Simulation summary

- HF-mediated Si–N bond cleavage in the Si(NH₂)₃-NH₂ cluster model of SiN_x in water, 3 additional explicit H₂O, etchant at 1 mol L⁻¹, associative reaction path: PBE0-D3(BJ)/SMD//B3LYP-D4 (remark: this method missed its lab check) free energy of the pre-reaction complex with respect to the isolated reactants at 25 °C -10.2 kJ mol⁻¹, free energy of the Si–F bond-forming transition state TS1 relative to the isolated reactants at 25 °C 9.3 kJ mol⁻¹, Gibbs free energy change for forming the intermediate adduct from the separated reactants at 25 °C -52.0 kJ mol⁻¹, Gibbs energy at 25 °C of the second transition state, where the silicon–nitrogen bond breaks, referenced to infinitely separated reactants -31.0 kJ mol⁻¹, Gibbs free energy of the product complex relative to the separated reactants at 25 °C -95.0 kJ mol⁻¹